Relaxed structures from a DFT study of a Si vacancy near the interface of Al2O3 on 4H-SiC(0001)

They can include metastable forms and reference structures, such as a clean host or a free molecule. Learned potentials proposed many of the starting structures, and made any amorphous part.

A periodic cell (Al50C75H4O81Si74, charge +2), relaxed in r2SCAN:
284
Lattice="11.0974 0 0 -0.4268 11.0892 0 0.2194 0.2714 24.2736" pbc="T T T"
C 8.169 0.8 0.136
C 10.367 3.149 0.206
C 7.361 3.75 0.211
C 0.419 8.245 0.235
C 8.643 8.903 0.225
C 5.525 9.607 0.155
C 2.6 10.584 0.202
C -0.003 0.187 0.251
C 5.194 1.576 0.315
O 3.196 7.77 0.342
C 2.294 2.466 0.372
C 4.437 4.674 0.367
C 1.349 5.36 0.354
C 9.454 6.021 0.4
C 6.29 6.542 0.369
Si 6.482 0.278 0.805
Si 8.653 2.521 0.791
Si 6.828 8.385 0.81
Si 3.834 9.241 0.824
Si 0.864 9.99 0.779
Si 0.504 1.913 0.862
Si 5.699 3.277 0.906
Si 7.765 5.425 0.928
Si 1.73 7.133 0.857
Si 8.983 10.698 0.88
Si 3.507 1.135 0.975
Si 2.696 4.167 1.032
Si 10.742 4.8 1.045
C 5.096 5.877 1.021
Si 9.902 7.732 0.992
C 4.808 6.192 2.506
C 6.481 0.3 2.716
C 8.631 2.535 2.717
C 1.787 7.005 2.745
C 6.931 8.457 2.7
C 3.892 9.211 2.707
C 0.923 9.975 2.707
C 3.495 1.086 2.813
C 0.521 1.84 2.757
C 5.646 3.267 2.774
C 7.775 5.478 2.79
C 9.899 7.727 2.834
C 9.027 10.676 2.761
C 2.637 4.051 2.855
C 10.748 4.772 2.868
Si 5.209 7.959 3.284
Si 1.775 0.587 3.399
Si 9.9 1.316 3.385
Si 6.93 2.019 3.378
Si 3.935 2.802 3.441
Si 9.041 4.242 3.437
Si 6.087 4.973 3.399
Si 3.08 5.777 3.366
Si 8.188 7.221 3.41
Si 2.195 8.733 3.381
Si 10.322 9.468 3.402
Si 7.33 10.177 3.384
Si 4.356 10.917 3.39
Si 0.932 3.536 3.46
Si 0.092 6.505 3.451
C 5.191 7.948 5.211
C 1.779 0.573 5.288
C 9.895 1.314 5.282
C 6.91 2.035 5.276
C 3.925 2.791 5.311
C 0.934 3.529 5.327
C 9.033 4.256 5.314
C 6.042 5.013 5.276
C 3.084 5.768 5.266
C 0.084 6.489 5.322
C 8.181 7.224 5.291
C 2.203 8.714 5.274
C 10.324 9.455 5.289
C 7.327 10.172 5.274
C 4.346 10.914 5.278
Si 6.477 0.31 5.914
Si 3.489 1.057 5.918
Si 0.503 1.799 5.932
Si 8.608 2.53 5.929
Si 5.635 3.276 5.919
Si 2.646 4.032 5.924
Si 10.746 4.759 5.945
Si 7.758 5.501 5.924
Si 4.773 6.249 5.912
Si 1.792 6.988 5.924
Si 9.893 7.728 5.923
Si 6.892 8.451 5.904
Si 3.916 9.189 5.898
Si 0.929 9.939 5.924
Si 9.034 10.677 5.914
C 6.465 0.309 7.798
C 3.488 1.058 7.799
C 0.503 1.791 7.812
C 8.597 2.53 7.814
C 5.636 3.284 7.801
C 2.641 4.023 7.808
C 10.74 4.752 7.821
C 7.757 5.501 7.8
C 4.771 6.242 7.799
C 1.786 6.968 7.811
C 9.886 7.722 7.798
C 6.885 8.449 7.795
C 3.912 9.188 7.799
C 0.931 9.922 7.807
C 9.028 10.674 7.798
Si 8.16 0.801 8.441
Si 5.197 1.552 8.425
Si 2.215 2.292 8.436
Si 10.308 3.016 8.437
Si 4.351 4.514 8.431
Si 9.463 6.002 8.443
Si 3.488 7.468 8.449
Si 0.497 8.195 8.445
Si 8.595 8.946 8.432
Si 2.632 10.427 8.447
Si 10.745 11.148 8.434
Si 7.338 3.79 8.451
Si 1.352 5.242 8.45
Si 6.48 6.724 8.451
Si 5.613 9.675 8.459
C 8.132 0.79 10.342
C 5.192 1.562 10.301
C 2.216 2.293 10.346
C 10.29 2.997 10.319
C 4.347 4.503 10.327
C 9.474 6.011 10.316
C 6.483 6.714 10.338
C 0.5 8.178 10.344
C 8.587 8.948 10.313
C 10.744 11.13 10.32
C 7.343 3.806 10.365
C 1.345 5.218 10.356
C 3.473 7.459 10.352
C 5.597 9.666 10.375
C 2.626 10.436 10.36
Si 0.495 1.775 10.905
Si 8.573 2.511 10.898
Si 5.641 3.28 10.91
Si 2.641 4.015 10.932
Si 10.707 4.736 10.946
Si 4.78 6.232 10.946
Si 9.014 10.664 10.905
Si 6.415 0.305 10.993
Si 3.499 1.081 10.959
Si 7.801 5.548 11.028
Si 1.767 6.931 10.956
Si 9.872 7.732 10.956
Si 6.888 8.432 10.999
Si 3.888 9.179 10.972
Si 0.921 9.896 10.96
H 0.535 1.723 12.382
H 4.746 6.201 12.438
O 10.593 4.663 12.532
O 9.093 10.733 12.548
O 6.176 0.363 12.635
O 8.447 2.446 12.564
O 5.634 3.203 12.585
O 2.785 4.019 12.614
O 1.843 6.877 12.623
O 9.753 7.9 12.615
O 6.924 8.292 12.601
O 3.742 9.282 12.637
O 0.895 9.7 12.613
O 3.627 1.176 12.65
O 8.011 5.694 12.666
Al 4.062 2.938 13.532
Al 8.116 7.404 13.547
Al 4.222 10.863 13.495
Al 9.35 4.082 13.641
Al 6.896 2.342 13.741
Al 2.018 8.478 13.668
Al 10.13 9.442 13.673
Al 9.558 1.039 13.766
Al 2.534 5.412 13.912
O 10.328 2.606 14.145
O 10.424 11.094 14.485
O 7.95 1.018 14.61
O 7.725 3.745 14.587
O 8.697 8.881 14.631
O 5.129 1.971 14.654
O 3.926 4.395 14.702
O 2.702 10.101 14.682
O 2.805 7.066 14.752
O 0.462 8.8 14.781
O 1.263 4.507 14.949
Al 1.036 10.936 14.932
O 1.98 1.556 15.016
O 9.734 5.213 15.043
Al 0.707 2.748 15.067
O 7.6 6.802 15.233
O 5.056 10.582 15.244
Al 7.924 5.113 15.699
Al 6.676 11.214 15.805
Al 0.119 5.452 15.936
Al 3.752 9.599 16.148
Al 4.721 1.27 16.241
Al 8.085 8.363 16.203
Al 4.414 4.316 16.381
Al 2.783 7.123 16.508
O 0.881 6.879 16.627
Al 0.293 8.591 16.576
O 10.936 2.358 16.652
O 0.539 10.543 16.719
O 6.186 4.363 16.756
O 4.481 7.98 16.773
O 6.378 1.377 16.935
O 7.332 10.005 16.894
O 2.259 8.82 16.982
O 3.985 2.691 17.098
O 3.229 5.472 17.231
O 9.613 8.427 17.233
O 8.837 5.028 17.322
O 3.498 11.029 17.273
Al 0.264 0.915 17.523
O 0.331 4.661 17.583
Al 6.827 2.96 17.697
O 7.205 7.422 17.68
Al 10.022 3.545 17.755
O 8.504 2.619 18.123
Al 1.83 10.235 18.094
Al 5.555 7.779 18.151
Al 1.895 4.986 18.338
Al 8.556 6.459 18.295
O 1.793 0.954 18.469
Al 3.222 2.017 18.546
O 9.599 11.246 18.462
O 0.429 8.956 18.727
Al 7.025 10.305 18.663
O 5.46 9.467 18.829
Al 9.754 9.477 18.89
O 2.353 3.459 19.179
O 10.62 2.659 19.274
Al 9.142 1.483 19.426
O 6.12 3.483 19.354
O 9.899 6.843 19.432
O 4.565 1.265 19.542
O 8.079 9.218 19.549
Al 4.292 10.585 19.52
O 7.314 0.791 19.552
O 1.689 6.23 19.602
O 5.156 6.586 19.557
O 2.673 9.973 19.644
O 7.848 5.633 19.727
Al 0.435 7.473 19.705
Al 6.222 5.146 19.957
Al 0.986 2.887 20.198
Al 5.98 2.064 20.462
O 10.08 9.681 20.771
Al 9.106 6.157 20.899
O 9.685 1.065 21.108
Al 4.237 7.034 21.087
O 1.594 1.492 21.152
O 0.743 4.293 21.219
O 4.475 10.22 21.296
O 2.765 7.871 21.433
Al 8.473 9.166 21.386
Al 2.692 9.657 21.443
Al 1.727 5.962 21.504
O 0.174 7.179 21.501
Al -0.19 11.235 21.538
O 3.546 5.462 21.631
O 4.611 2.67 21.655
O 7.334 2.325 21.762
O 6.343 5.084 21.835
O 8.122 7.361 21.769
O 1.044 9.921 21.938
O 9.248 4.719 21.98
O 5.497 7.873 22.026
O 7.254 10.349 21.966
Al 3.113 1.666 22.136
Al 8.43 0.907 22.391
Al 7.669 3.918 22.523
Al 5.679 9.668 22.459
Al 0.039 8.632 22.625
Al 4.247 4.198 22.674
Al 10.906 4.271 22.724
Al 6.684 6.745 22.664
O 2.937 11.211 22.999
O 9.375 9.128 23.075
O 10.968 0.646 23.153
O 2.789 3.062 23.194
O 1.198 5.464 23.212
H 5.414 1.829 23.497
H 9.71 6.342 23.584

A periodic cell (Al50C75H4O81Si74, charge +3, net moment 1 μB), relaxed in r2SCAN:
284
Lattice="11.0974 0 0 -0.4268 11.0892 0 0.2194 0.2714 24.2736" pbc="T T T"
C 8.167 0.801 0.134
C -0.005 0.189 0.249
C 10.364 3.15 0.205
C 7.359 3.752 0.209
C 0.415 8.248 0.229
C 8.639 8.905 0.224
C 5.522 9.608 0.155
C 2.598 10.588 0.201
C 5.193 1.579 0.314
O 3.194 7.771 0.344
C 2.294 2.469 0.369
C 4.435 4.677 0.366
C 1.346 5.362 0.351
C 9.451 6.023 0.399
C 6.287 6.543 0.368
Si 6.48 0.28 0.8
Si 8.651 2.522 0.786
Si 1.726 7.136 0.85
Si 6.825 8.387 0.806
Si 3.831 9.244 0.82
Si 0.863 9.99 0.774
Si 0.503 1.916 0.857
Si 5.697 3.279 0.901
Si 7.762 5.426 0.924
Si 8.98 10.699 0.875
Si 3.506 1.138 0.972
Si 2.695 4.17 1.028
Si 10.74 4.802 1.04
C 5.094 5.879 1.016
Si 9.9 7.734 0.986
C 4.805 6.195 2.506
C 6.479 0.303 2.714
C 8.628 2.537 2.716
C 1.782 7.007 2.742
C 6.927 8.458 2.699
C 3.888 9.214 2.707
C 0.92 9.977 2.705
C 3.493 1.089 2.813
C 0.518 1.842 2.756
C 5.643 3.269 2.773
C 7.772 5.479 2.788
C 9.896 7.729 2.831
C 9.024 10.679 2.76
C 2.634 4.054 2.853
C 10.745 4.774 2.866
Si 5.205 7.96 3.277
Si 1.773 0.59 3.394
Si 9.898 1.318 3.379
Si 6.927 2.021 3.372
Si 3.933 2.806 3.435
Si 9.038 4.243 3.431
Si 6.082 4.976 3.393
Si 3.078 5.781 3.359
Si 0.089 6.507 3.445
Si 8.185 7.223 3.403
Si 2.192 8.734 3.375
Si 10.32 9.469 3.395
Si 7.327 10.178 3.377
Si 4.354 10.92 3.385
Si 0.93 3.539 3.454
C 5.186 7.951 5.209
C 1.775 0.576 5.287
C 9.892 1.317 5.281
C 6.906 2.038 5.274
C 3.922 2.795 5.31
C 0.93 3.532 5.325
C 9.029 4.259 5.312
C 6.038 5.016 5.274
C 3.079 5.771 5.263
C 0.08 6.492 5.319
C 8.177 7.227 5.288
C 2.198 8.716 5.272
C 10.32 9.458 5.286
C 7.323 10.174 5.272
C 4.342 10.917 5.276
Si 6.472 0.314 5.909
Si 3.485 1.061 5.913
Si 0.498 1.803 5.928
Si 8.602 2.534 5.925
Si 5.631 3.28 5.914
Si 2.642 4.036 5.92
Si 10.74 4.763 5.94
Si 7.752 5.505 5.918
Si 4.768 6.252 5.907
Si 1.787 6.991 5.92
Si 9.887 7.732 5.916
Si 6.887 8.454 5.896
Si 3.911 9.193 5.893
Si 0.924 9.943 5.92
Si 9.03 10.681 5.908
C 6.463 0.309 7.795
C 3.485 1.059 7.798
C 0.502 1.793 7.811
C 8.594 2.532 7.812
C 5.633 3.285 7.8
C 2.638 4.025 7.807
C 10.737 4.753 7.819
C 7.754 5.502 7.798
C 4.768 6.243 7.797
C 1.782 6.969 7.81
C 9.884 7.724 7.794
C 6.883 8.45 7.79
C 3.909 9.188 7.797
C 0.929 9.923 7.805
C 9.026 10.676 7.795
Si 8.154 0.805 8.442
Si 5.191 1.556 8.427
Si 2.21 2.296 8.439
Si 10.301 3.02 8.44
Si 4.344 4.517 8.434
Si 9.455 6.008 8.443
Si 0.491 8.2 8.446
Si 8.589 8.951 8.432
Si 2.627 10.431 8.45
Si 10.74 11.153 8.436
Si 7.33 3.794 8.455
Si 1.346 5.246 8.454
Si 6.471 6.729 8.45
Si 3.482 7.471 8.451
Si 5.607 9.68 8.458
C 8.13 0.79 10.34
C 5.191 1.562 10.3
C 2.216 2.293 10.346
C 10.288 2.996 10.319
C 4.344 4.502 10.328
C 9.469 6.014 10.313
C 6.478 6.716 10.333
C 0.497 8.178 10.341
C 8.584 8.95 10.311
C 10.744 11.131 10.32
C 7.339 3.809 10.366
C 1.341 5.218 10.357
C 3.471 7.458 10.352
C 5.596 9.666 10.368
C 2.625 10.436 10.358
Si 0.499 1.773 10.913
Si 8.574 2.509 10.908
Si 5.641 3.277 10.921
Si 2.641 4.012 10.943
Si 9.017 10.663 10.914
Si 6.418 0.3 11
Si 3.502 1.076 10.968
Si 10.706 4.732 10.952
Si 7.801 5.547 11.037
Si 4.78 6.228 10.953
Si 1.768 6.928 10.966
Si 9.875 7.729 10.966
Si 6.891 8.429 11.004
Si 3.891 9.175 10.98
Si 0.924 9.891 10.968
H 0.54 1.724 12.387
H 4.752 6.201 12.443
O 10.576 4.668 12.533
O 6.175 0.354 12.633
O 8.443 2.446 12.567
O 5.628 3.2 12.591
O 2.782 4.017 12.619
O 1.839 6.877 12.626
O 9.751 7.901 12.616
O 6.92 8.296 12.601
O 3.751 9.28 12.636
O 0.897 9.691 12.613
O 9.091 10.733 12.551
O 3.627 1.17 12.651
O 7.997 5.709 12.665
Al 4.054 2.929 13.547
Al 4.224 10.856 13.507
Al 8.109 7.408 13.56
Al 9.355 4.075 13.663
Al 2.006 8.471 13.688
Al 10.135 9.436 13.69
Al 9.561 1.032 13.78
Al 6.896 2.344 13.756
Al 2.534 5.406 13.931
O 10.336 2.6 14.141
O 10.436 11.091 14.48
O 7.95 1.017 14.612
O 7.728 3.747 14.588
O 8.692 8.882 14.633
O 5.132 1.962 14.654
O 3.926 4.389 14.708
O 2.7 10.098 14.679
O 2.802 7.063 14.757
O 0.456 8.786 14.786
Al 1.046 10.953 14.945
O 1.994 1.57 15.002
O 1.258 4.51 14.952
O 9.734 5.212 15.048
Al 0.711 2.751 15.075
O 7.597 6.801 15.236
O 5.061 10.572 15.24
Al 7.915 5.112 15.711
Al 6.676 11.21 15.809
Al 0.116 5.455 15.947
Al 4.724 1.273 16.249
Al 8.085 8.364 16.211
Al 3.756 9.597 16.152
Al 4.419 4.32 16.389
Al 2.784 7.124 16.516
O 10.938 2.353 16.649
O 0.884 6.878 16.638
Al 0.296 8.592 16.588
O 0.543 10.554 16.719
O 6.195 4.363 16.752
O 4.481 7.979 16.776
O 6.382 1.377 16.933
O 7.333 10.003 16.897
O 2.259 8.823 16.979
O 3.991 2.694 17.102
O 3.232 5.472 17.233
O 9.614 8.431 17.232
O 8.838 5.027 17.326
O 3.498 11.031 17.265
Al 0.265 0.921 17.542
O 0.333 4.657 17.586
Al 6.831 2.959 17.701
O 7.206 7.42 17.683
Al 10.024 3.542 17.757
O 8.507 2.617 18.125
Al 1.835 10.24 18.092
Al 5.556 7.779 18.155
Al 1.898 4.986 18.342
Al 8.553 6.454 18.301
O 1.8 0.956 18.474
O 9.6 11.241 18.467
Al 3.227 2.022 18.552
O 0.43 8.957 18.724
Al 7.027 10.304 18.666
O 5.462 9.468 18.832
Al 9.754 9.472 18.893
O 2.357 3.462 19.183
O 10.629 2.644 19.267
Al 9.142 1.479 19.428
O 6.119 3.483 19.353
O 9.898 6.847 19.43
O 4.568 1.263 19.542
Al 4.296 10.583 19.527
O 7.315 0.791 19.553
O 1.69 6.231 19.601
O 5.156 6.586 19.557
O 8.079 9.218 19.552
O 2.677 9.969 19.639
O 7.849 5.631 19.733
Al 0.435 7.472 19.701
Al 6.221 5.146 19.958
Al 0.989 2.887 20.198
Al 5.981 2.064 20.461
O 10.083 9.672 20.781
Al 9.11 6.16 20.902
O 9.686 1.062 21.11
Al 4.234 7.034 21.084
O 1.593 1.494 21.154
O 0.739 4.294 21.215
O 4.468 10.22 21.301
O 2.759 7.867 21.432
Al 8.469 9.166 21.386
Al 2.689 9.651 21.434
Al 1.726 5.964 21.502
O 0.17 7.178 21.499
Al -0.188 11.238 21.537
O 3.544 5.462 21.631
O 4.611 2.669 21.654
O 7.333 2.325 21.762
O 6.336 5.082 21.837
O 8.121 7.361 21.772
O 1.048 9.927 21.94
O 9.247 4.72 21.983
O 5.493 7.873 22.026
O 7.249 10.35 21.966
Al 3.112 1.668 22.135
Al 8.424 0.906 22.386
Al 7.668 3.919 22.519
Al 5.675 9.667 22.457
Al 0.031 8.638 22.611
Al 4.251 4.2 22.666
Al 10.904 4.27 22.719
Al 6.681 6.745 22.66
O 2.937 11.219 23.007
O 9.369 9.132 23.077
O 10.969 0.646 23.155
O 2.79 3.065 23.194
O 1.195 5.463 23.211
H 5.41 1.832 23.496
H 9.707 6.343 23.583

A periodic cell (Al50C75H4O81Si74), relaxed in r2SCAN:
284
Lattice="11.0974 0 0 -0.4268 11.0892 0 0.2194 0.2714 24.2736" pbc="T T T"
C 8.155 0.842 0.102
C 10.338 3.177 0.195
C 7.309 3.825 0.18
C 0.355 8.334 0.16
C 5.545 9.636 0.166
C 0.048 0.189 0.287
C 5.179 1.55 0.312
C 1.33 5.38 0.285
C 8.629 9.005 0.268
C 2.214 2.421 0.355
C 9.417 6.073 0.405
C 2.606 10.533 0.389
C 6.328 6.719 0.616
Si 1.645 7.181 0.724
Si 6.462 0.295 0.783
Si 8.609 2.591 0.752
Si 5.595 3.322 0.775
Si 6.874 8.502 0.823
Si 0.466 1.937 0.874
Si 2.719 4.185 0.863
Si 3.946 9.128 0.909
Si 0.853 10.004 0.902
Si 8.99 10.767 0.852
Si 3.493 1.149 0.987
Si 10.716 4.849 1.002
Si 7.721 5.493 0.961
Si 9.863 7.793 0.966
C 5.152 6.92 1.451
C 6.478 0.356 2.709
C 8.62 2.597 2.697
C 5.622 3.337 2.705
C 4.846 6.289 2.712
C 1.803 7.089 2.65
C 6.944 8.553 2.747
C 3.483 1.151 2.826
C 0.515 1.901 2.765
C 2.681 4.143 2.75
C 10.754 4.833 2.836
C 7.78 5.528 2.826
C 9.895 7.792 2.822
C 3.884 9.268 2.777
C 0.912 10.012 2.784
C 9.045 10.763 2.752
Si 6.908 2.095 3.331
Si 3.083 5.876 3.345
Si 1.769 0.648 3.409
Si 9.894 1.392 3.381
Si 3.937 2.883 3.401
Si 0.963 3.614 3.406
Si 9.044 4.3 3.425
Si 6.079 5.02 3.402
Si 0.094 6.569 3.402
Si 8.183 7.283 3.417
Si 5.216 8.095 3.382
Si 2.193 8.786 3.399
Si 10.307 9.526 3.415
Si 7.347 10.26 3.389
Si 4.347 10.992 3.391
C 1.778 0.631 5.295
C 9.895 1.379 5.283
C 6.904 2.104 5.251
C 3.926 2.86 5.291
C 0.951 3.593 5.293
C 9.046 4.312 5.309
C 6.052 5.058 5.29
C 3.077 5.829 5.252
C 0.096 6.551 5.291
C 8.185 7.28 5.302
C 5.21 8.026 5.278
C 2.207 8.76 5.29
C 10.315 9.512 5.299
C 7.337 10.245 5.284
C 4.347 10.978 5.283
Si 6.48 0.381 5.904
Si 3.49 1.125 5.907
Si 0.506 1.865 5.916
Si 8.604 2.592 5.916
Si 5.635 3.336 5.913
Si 2.651 4.095 5.909
Si 10.758 4.817 5.92
Si 7.762 5.55 5.922
Si 4.78 6.3 5.909
Si 1.794 7.038 5.924
Si 9.896 7.78 5.915
Si 6.912 8.52 5.92
Si 3.918 9.255 5.916
Si 0.927 9.993 5.921
Si 9.038 10.743 5.917
C 6.469 0.369 7.789
C 3.488 1.115 7.792
C 0.505 1.851 7.801
C 8.593 2.587 7.806
C 5.633 3.335 7.801
C 2.642 4.079 7.802
C 10.746 4.806 7.806
C 7.761 5.55 7.802
C 4.77 6.291 7.799
C 1.786 7.017 7.811
C 9.891 7.769 7.792
C 6.897 8.507 7.802
C 3.914 9.246 7.808
C 0.931 9.975 7.802
C 9.033 10.73 7.8
Si 0.078 0.115 8.429
Si 8.164 0.857 8.432
Si 5.197 1.607 8.419
Si 2.216 2.349 8.429
Si 10.307 3.071 8.423
Si 4.351 4.564 8.435
Si 9.466 6.049 8.439
Si 6.481 6.776 8.445
Si 3.49 7.519 8.447
Si 0.497 8.246 8.439
Si 8.604 8.998 8.431
Si 2.631 10.481 8.44
Si 7.332 3.84 8.455
Si 1.352 5.291 8.452
Si 5.623 9.736 8.452
C 8.142 0.839 10.329
C 5.19 1.608 10.291
C 2.216 2.342 10.339
C 10.29 3.044 10.303
C 4.345 4.549 10.336
C 9.471 6.051 10.314
C 6.479 6.764 10.325
C 3.475 7.51 10.345
C 0.495 8.224 10.329
C 8.592 8.992 10.306
C 2.625 10.48 10.341
C 10.748 11.178 10.316
C 7.334 3.847 10.376
C 1.34 5.263 10.365
C 5.611 9.726 10.358
Si 3.497 1.115 10.938
Si 0.495 1.824 10.898
Si 8.579 2.556 10.895
Si 5.63 3.319 10.933
Si 2.639 4.06 10.943
Si 4.779 6.284 10.946
Si 9.87 7.772 10.95
Si 9.018 10.706 10.9
Si 6.428 0.364 10.975
Si 10.696 4.774 10.955
Si 7.79 5.596 11.025
Si 1.765 6.985 10.952
Si 6.889 8.48 10.99
Si 3.905 9.235 10.953
Si 0.925 9.937 10.954
H 0.526 1.788 12.374
H 4.753 6.255 12.435
O 10.547 4.655 12.537
O 9.081 10.748 12.539
O 6.222 0.466 12.622
O 3.62 1.185 12.616
O 8.465 2.465 12.56
O 5.602 3.201 12.608
O 2.783 4.036 12.628
O 1.816 6.936 12.605
O 9.738 7.917 12.602
O 6.912 8.338 12.588
O 3.827 9.344 12.595
O 0.906 9.728 12.595
O 7.96 5.752 12.653
Al 4.265 10.896 13.498
Al 4.014 2.869 13.554
Al 8.077 7.42 13.551
Al 6.893 2.278 13.705
Al 9.349 4.024 13.672
Al 1.969 8.463 13.673
Al 10.12 9.417 13.687
Al 9.566 1.007 13.79
Al 2.542 5.34 13.982
O 10.329 2.569 14.186
O 10.453 11.07 14.454
O 7.955 0.985 14.613
O 5.068 1.823 14.625
O 7.699 3.714 14.572
O 8.657 8.883 14.618
O 2.696 10.074 14.602
O 2.846 6.997 14.729
O 0.432 8.717 14.726
O 3.905 4.292 14.762
O 2.018 1.586 14.927
Al 1.075 10.967 14.895
O 1.241 4.469 14.981
Al 0.705 2.714 15.122
O 9.722 5.151 15.065
O 5.128 10.425 15.146
O 7.609 6.775 15.235
Al 7.913 5.075 15.714
Al 6.667 11.139 15.785
Al 0.091 5.411 15.982
Al 3.788 9.527 16.052
Al 8.119 8.33 16.226
Al 4.694 1.25 16.266
Al 4.39 4.27 16.454
Al 2.788 7.072 16.494
Al 0.324 8.55 16.534
O 0.903 6.824 16.584
O 0.579 10.539 16.635
O 10.986 2.281 16.708
O 6.17 4.298 16.77
O 4.489 7.939 16.816
O 2.246 8.77 16.802
O 6.362 1.319 16.904
O 7.311 9.953 16.903
O 9.685 8.462 17.123
O 3.454 10.975 17.082
O 4.001 2.637 17.177
O 8.808 4.964 17.337
O 3.207 5.433 17.254
Al 0.257 0.794 17.587
O 0.295 4.632 17.63
Al 6.805 2.891 17.721
O 7.234 7.37 17.707
Al 10.004 3.481 17.784
Al 1.911 10.196 17.939
O 8.487 2.543 18.1
Al 5.584 7.737 18.192
Al 1.844 5.056 18.4
Al 8.497 6.331 18.403
O 1.857 0.842 18.461
Al 3.231 1.939 18.624
O 9.627 11.186 18.553
O 0.519 9.031 18.729
Al 7.058 10.289 18.676
Al 9.818 8.989 18.945
O 5.533 9.392 18.95
O 2.313 3.42 19.165
O 10.561 2.612 19.315
O 2.821 9.432 19.324
Al 9.129 1.404 19.428
O 6.04 3.388 19.375
O 9.701 7.149 19.375
O 4.54 0.949 19.548
O 7.305 0.779 19.57
O 1.732 6.396 19.579
O 5.199 6.493 19.561
O 8.141 9.293 19.573
O 7.929 5.469 19.828
Al 4.251 10.255 19.789
Al 6.284 5.065 20.046
Al 1.564 8.303 20.025
Al 0.95 2.85 20.171
Al 5.903 1.93 20.446
O 1.465 1.345 21.016
Al 9.247 6.382 20.975
O 10.112 9.634 20.971
Al 4.201 6.739 21.05
O 9.576 1.04 21.215
O 0.675 4.254 21.165
O 3.414 5.189 21.445
Al 1.559 5.912 21.399
O 2.708 7.599 21.442
Al 8.4 9.156 21.389
O 4.343 9.788 21.514
Al 10.737 11.269 21.491
O 4.384 2.319 21.593
O -0.048 7.02 21.599
O 1.274 9.465 21.57
O 8.147 7.481 21.734
O 7.203 2.315 21.779
O 6.205 4.945 21.864
O 7.096 10.294 21.931
O 9.232 4.752 21.994
Al 2.863 1.332 22.162
O 5.264 7.488 22.285
Al 8.195 0.879 22.367
Al 2.815 9.196 22.42
Al 3.957 3.854 22.496
Al 7.646 3.982 22.47
Al 10.956 8.649 22.459
Al 5.731 9.311 22.546
Al 10.837 4.289 22.689
O 0.464 0.485 23.139
O 2.541 2.777 23.133
O 9.29 9.317 23.135
O 2.816 10.931 23.126
O 1.205 5.386 23.16
Al 5.659 6.096 23.367
H 5.35 1.793 23.493
H 9.607 6.394 23.589
C 4.533 4.669 24.198
O 3.219 8.27 24.159
